First-principles data

Na2Li2B2O5 in Cmcm
functional: r²SCAN
electron density of states mass: 0.59 m_e
effective density of conduction states at 300 K: 1.1e+19 per cm³
distance to the next conduction band: 0.42 eV
hole mass: 4.9 m_e
hole density of states mass: 7.5 m_e
effective density of valence states at 300 K: 5.2e+20 per cm³